First-principles data

We ran PBEsol on tetragonal NaTaO₃ in P4/mbm, #127 and found that its relative energy E_rel (reference: Fd-3m structure) is -93.15 meV/atom.